Simulation summary

Within rev-vdW-DF2, CH<sub>3</sub>CH<sub>2</sub>C/Ir(211) (remark: this method missed its lab check) is found to have a formation energy (against CH4(g) and H2(g)) of 1.25 eV.
a single Al vacancy on CuAl(20-1) (C2/m structure, Al/Cu termination) (outermost atoms shifted to the lowest minimum found at (1×1) periodicity, cell choice β = 125°) was studied in PBEsol + transition-state theory with r2SCAN vibrations (remark: the same calculation in r2SCAN missed its lab check on pure metals' adatoms; its lowest form is Cu vacancy plus Cu on Al's site; this form of the face wouldn't be stable in equilibrium), where its log10 of the defect's own diffusion coefficient in cm²/s at 300 °C (across [0-10]) equals -10.2, its log10 of the surface mass-transport diffusivity δD in cm³/s at 100 °C (across [0-10], stoichiometric crystal) equals -26.2, its log10 of the surface mass-transport diffusivity δD in cm³/s at 300 °C (across [0-10], stoichiometric crystal) equals -19.8 and its log10 of the surface mass-transport diffusivity δD in cm³/s at 400 °C (across [0-10], stoichiometric crystal) equals -18.1.
wz-AlN:B (8.33 at.% of cations) with B in unbroken [0001] columns (single-domain configuration, supercell of Al<sub>44</sub>B<sub>4</sub>N<sub>48</sub>, σ<sub>ij</sub> = 0 for all components) was studied in DFT (LDA) (remark: the same calculation in r2SCAN+rVV10 missed its lab check), where its piezoelectric constant d33 equals 5.8 pm/V, its piezoelectric constant d31 equals -2.4 pm/V, its piezoelectric constant d15 equals -2.5 pm/V and its piezoelectric constant d33,f of a clamped film (along c) equals 4.38 pm/V.
Within r2SCAN+rVV10, AlMe2(OiPr) adsorbed on amorphous InGaZnO4 with 6.9 OH per nm² (associative (non-dissociative) adsorption at 0.86 nm⁻²) (remark: not checked against measurements; one small patch, and a learned potential made the glass; counts from the monomer, though the vapour can be largely dimers; the surface is metastable, as it has a lower form; a bond of the surface opens) is found to have an adsorption energy (negative if bound) of -2.98 eV.
cubic CaPb<sub>3</sub> in Pm-3m was studied in PBEsol + Boltzmann transport with electron-phonon scattering (remark: the same calculation in r2SCAN missed its lab check on Hall coefficients for a constant mean free path; the lattice has imaginary phonons at 295 K in one or more functionals; may not be converged), where its ordinary weak-field Hall coefficient at 295 K (negative if electron-like) equals -8.45 ×10⁻¹⁰ m³/C and its phonon-limited Hall mobility at 295 K equals 39 cm²/(V s).
Ge–H bond rupture in aqueous medium with F⁻ as the etching species (SiGe represented by the cluster Ge(SiH<sub>3</sub>)<sub>3</sub>–H) (microsolvated by 3 additional H2O, c(etchant) = 1 mol/L, direct path without an adduct) was studied in r2SCAN-D4/SMD//B3LYP-D4 (remark: this method missed its lab check; a lower path may exist; ωB97M-V's barriers for Ge and SiGe are far above those from measured etch rates), where its Gibbs energy barrier at 25 °C (largest rise from the reactants or any minimum reached first) equals 179.0 kJ/mol and its log10 of the Eyring rate per bond in s⁻¹ (25 °C, 1 mol/L of etchant) equals -18.6.
Within transition-state theory on r2SCAN+rVV10, the reaction [C4H10N]* + MoCl5 → Cl* + [C4H10N]MoCl4 at a full inhibitor layer of butylamine (bound by BuNH2 → C4H10N* + ½ H2; 6.1 per nm²) on bare W(110) slab (surface cell area 1.48 nm², p = 10 Pa) (remark: not checked against measurements; each molecule is taken to wait as the bound ion; from a constrained structure, not a true saddle; the top may be a constrained point on the way into the layer; with estimated vibrations) is found to have a log10 of the reaction probability per collision (400 °C) of -5.9.
Within r2SCAN with semicore states, an O atom (bonded to 2 In and 1 Ga at 1.86 to 2.10 Å) in amorphous In-Ga oxide (In:Ga = 2:1) (defect-free, quenched sample 1) (remark: such values missed their lab check; a learned potential made the glass) is found to have a quadrupole coupling C_Q of ¹⁷O of 5.54 MHz.